Computed values

| Formula | Symmetry | System | Theory | Remark | Result |
|---|---|---|---|---|---|
| a single Cu adatom on one layer of pseudomorphic Ru on Ta(110) | - | - | GGA-PBEsol | the clean slab's structure differs between functionals; the added element's arrangement is assumed | energy change on exchange with a surface atom 0.450 eV |
| interstitial H in amorphous SnO2 | - | 156-atom sample no. 1 | r2SCAN meta-GGA | a learned potential made the glass; not checked against measurements; the RPA puts such levels lower in energy | transition level below conduction band (+1/-1, between each charge's most stable site, counting only the hydride at -1) -1.51 eV |
| amorphous In-Ga-Zn-O (In:Ga:Zn = 1:1:2) | - | interstitial H (charge 0; as H on metal; nearest metals Zn at 1.7 Å, Zn at 2.0 Å, Ga at 2.6 Å, Ga at 3.3 Å and In at 3.3 Å) | HSE06 hybrid DFT | not checked against measurements; a learned potential made the glass; the structure isn't a minimum in HSE06 | energy relative to the mean of the two neighbouring charge states (positive if this form is never stable, counting only the hydride at -1) 2.50 eV |
| a shorted capacitor of wurtzite Al0.67Sc0.33N (0001) between Mo(110) electrodes | - | 8 cation planes thick, ordered alloy with zigzag chains of the rarer cation, bcc Mo strained to fit the film, abrupt single-domain model, with Al in place of all the outermost cations at its top interface, polarized away from the top interface | PBEsol on r²SCAN+rVV10 geometries | not checked against measurements | out-of-plane electric field in the film (negative if it opposes the polarization) 2.6 MV/cm |
| HZO | Pc | Ta at the Hf position (TaHf), total spin moment of 1 μB in the 0 charge state and 2 μB in the -1 charge state | r2SCAN meta-GGA | from an extrapolated curve; such barriers missed their lab check, and real ones can be far lower | classical capture barrier from the configuration-coordinate curves (electron capture at charge 0) 0.05 eV; Marcus capture barrier (electron capture at charge 0) 0.06 eV |
| H2 on the Co/Si-terminated (100) surface of CoSi at an initial Cl coverage of 8.5 atoms nm⁻² | - | in-plane cell area 1.17 nm² | r²SCAN+rVV10//rev-vdW-DF2 | the same calculation in rev-vdW-DF2 missed its lab check on clean surfaces; the surface itself rearranges; the slab's lower magnetic state isn't used | adsorption energy (negative if bound) -0.23 eV; change in adsorption energy from the clean surface (positive if weaker) 0.61 eV |
| *CH2CCHCC → *CHCCHCC + *H on NiAl(100) (Al-terminated) | - | - | harmonic transition-state theory on RPBE//rev-vdW-DF2 | - | log10 of the forward rate constant in s⁻¹ (200 °C) 6.5; log10 of the forward rate constant in s⁻¹ (300 °C) 7.8; log10 of the forward rate constant in s⁻¹ (400 °C) 8.7; log10 of the backward rate constant in s⁻¹ (300 °C, per site at unit coverages) 2.4 |
| Sc diffusion in bulk Rh | - | - | GGA-PBEsol | the same calculation in r2SCAN missed its lab check | activation energy including any defect formation 3.85 eV |
| *MoI3 → *MoI2 + *I on Mo5Si3(110) (Si-terminated) | - | - | harmonic transition-state theory on r²SCAN+rVV10//rev-vdW-DF2 | the same calculation in rev-vdW-DF2 missed its lab check on barriers; close to its periodic image, so may depend on the cell's size; the barrier may be too low, as DFT didn't follow the whole path | log10 of the forward rate constant in s⁻¹ (200 °C) 9.0; log10 of the forward rate constant in s⁻¹ (300 °C) 9.6; log10 of the forward rate constant in s⁻¹ (400 °C) 10.0; log10 of the backward rate constant in s⁻¹ (300 °C, per site at unit coverages) 4.8 |
| ferroelectric orthorhombic hafnia | - | Ta–La complex (TaHf–LaHf), energetically preferred configuration in each charge state | r2SCAN meta-GGA | not checked against measurements | transition level above valence band (-1/-3) 4.42 eV; pressure coefficient of the transition level's height above the valence band (-1/-3) 16 meV/GPa; pressure coefficient of the transition level's depth below the conduction band (-1/-3) -5 meV/GPa |
| a 6-layer stack of WS2 in AbA BcB AbA BcB CaC AbA stacking | - | sites lettered from the bottom, anions in capitals | HSE06 on r²SCAN+rVV10 geometries | not checked against measurements | valence band maximum relative to the vacuum above (at Γ) -5.596 eV; share of the valence band maximum on layer 1 from the bottom 1 %; share of the valence band maximum on layer 2 from the bottom 7 %; share of the valence band maximum on layer 3 from the bottom 17 %; share of the valence band maximum on layer 4 from the bottom 31 %; share of the valence band maximum on layer 5 from the bottom 33 % |
| isolated Pb atom on free-standing monolayer octahedral (1T) PtSe2 with one Pt site vacant | - | where the adatom comes to rest after approaching the upper face | r²SCAN+rVV10 | the atom pulls one of the sheet's from its place | Bader charge of Pb 0.80 e; Hirshfeld moment of Pb 0.00 μB; net spin moment 0.0 μB; shortest Pb-Se distance 2.78 Å |
| amorphous In-Ga mixed oxide with a molar In-to-Ga ratio of 3:1 | - | O atom (bonded to 3 In; 3.85 Å from the defect) at interstitial H (charge -1; as H on metal; nearest metals In at 1.8 Å, In at 2.1 Å, In at 2.3 Å, In at 2.8 Å and In at 3.5 Å) | LAK on r²SCAN geometries | such values missed their lab check; a learned potential made the glass; usually not the lowest form at this charge | quadrupole coupling C_Q of ¹⁷O 4.59 MHz |
| oxidation of the Ge-H bond of GeH2(GeH3)-H (Ge cluster model) by H2O2(aq) with HCl(aq) | - | one-step oxidation by 1 molar preassociated etchant with 3 added explicit waters | ωB97M-V/SMD//B3LYP-D4 | this method missed its lab check; B3LYP-D4 and ωB97M-V disagree, so the saddle may be misplaced; probably too high, as this functional overestimates saddles with a long O-O bond; ωB97M-V's barriers for Ge and SiGe are far above those from measured etch rates | Gibbs energy barrier at 25 °C (largest rise from the reactants or any minimum reached first) 129.3 kJ/mol; log10 of the Eyring rate per bond in s⁻¹ (25 °C, 1 mol/L of preassociated etchant) -9.9 |
| Ir(111) (clean surface) | - | ordered monolayer of the phosphonic acid C6H2F5O3P (R-PO(OH)2 → RPO3H* + ½ H2, R = pentafluorophenyl), 3.93 × 10¹⁴ molecules/cm², 2 per cell | optB88-vdW on rev-vdW-DF2 geometries | not checked against measurements; a thicker slab probably binds a little more strongly | reaction energy per molecule (from the uncoated surface and the gas, negative if favourable) -1.96 eV |
| beta-Si3N4 | P63/m | Ge on Si's site next to Mg on Si's site, charge -1, spin 1/2, about Cs symmetry, nucleus: N with 3 Si at 1.74 to 1.77 Å, 2.85 Å from the atom with the most spin, mean of 2 alike | PBEsol on HSE06 geometries | - | isotropic ¹⁴N hyperfine coupling a 4.04 MHz; axial ¹⁴N hyperfine coupling b (A∥ = a + 2b) 5.08 MHz; quadrupole coupling eQVzz/h of ¹⁴N -1.32 MHz; net spin on the atom (in its Voronoi cell) 0.095 electrons |
| amorphous Ga-Zn mixed oxide with a molar Ga-to-Zn ratio of 1:5 | - | Ga atom (bonded to 4 O; 3.98 Å from the defect) at interstitial H (charge +1; as a hydroxyl; nearest metals Zn at 2.4 Å, Zn at 2.5 Å, Zn at 2.5 Å, Zn at 2.6 Å and Zn at 2.6 Å) | HSE06 on r²SCAN geometries | such values missed their lab check; a learned potential made the glass | quadrupole coupling C_Q of ⁷¹Ga -13.7 MHz |
| Mg_6 cluster on the clean GaAs(110) surface | - | putative global minimum, unreacted with the surface | HSE06+D3(BJ)//r²SCAN+rVV10 | the same calculation in r2SCAN+rVV10 missed its lab check; a larger cell may hold a lower, longer shape; the flat form isn't level | energy to split into adsorbed clusters of 4 and 2 atoms 0.98 eV |
| carbon on the oxygen site with added hydrogen near the interface of a-SiO2 on a-InGaZnO4 | - | in the amorphous SiO2, 1.2 Å away from interface 1 | HSE06 hybrid DFT | one site in one model; includes a wider rearrangement of the stack; an unsure charge correction; its depth differs with its charge; the passivant doesn't stay bonded at the defect; not checked against measurements | binding energy (positive if bound) relative to a free H atom (Fermi level at the VBM of amorphous InGaZnO4) 4.67 eV |
| isolated In adatom at the A-type step (square microfacet) of Ru(0001) | - | - | transition-state theory on PBEsol | the same calculation in r2SCAN+rVV10 missed its lab check on barriers | rate per path of hopping on the terrace (25 °C) 3.6e+10 s⁻¹ |
| 4H-silicon carbide | - | vanadium at the Si position adjacent to As at the Si position, 4H polytype, charge 0, spin 1, on the hexagonal site of Si and the quasi-cubic site of Si, about Cs symmetry, nucleus: V with 4 C at 2.01 to 2.07 Å, part of the defect and with the most spin | r²SCAN on HSE06 geometries | transition-metal guests' couplings missed their lab check; the orbital term is left out, and may be large | isotropic ⁵¹V hyperfine coupling a -20.9 MHz; axial ⁵¹V hyperfine coupling b (A∥ = a + 2b) 14.0 MHz |
| NH3 adsorbed on Mo(110) precovered with 1.1 PhMe per nm² | - | in-plane cell area 1.75 nm² | rev-vdW-DF2 | this method missed its lab check on clean surfaces; the clean surface's cell may differ in width | change in adsorption energy from the clean surface (positive if weaker) 0.18 eV |
| adsorbate-free Co (0001) facet | - | Co atom (bonded to 7 C, and to 2 Co of the surface) of intact adsorbed CoCp(CO)2, surface coverage 1.19 nm⁻² | RPBE ΔSCF on r²SCAN+rVV10 geometries | its lab check passed, but had no case like this; its calibration, in a metal, may not carry over; less sure for a transition metal in a compound | core-level Co 2p3/2 binding energy (from the Fermi level, calibrated to one measured line) 779.11 eV |
| Ru substituting for Co at the Σ5 (310)[001] symmetric tilt grain boundary in fluorite CoSi2 | - | solute swapped for a Co atom 1.8 Å from the plane of the boundary, one per 0.89 nm² of boundary area | r2SCAN meta-GGA | not checked against measurements | segregation energy from a substitutional site in bulk CoSi2 (negative if bound) -0.85 eV |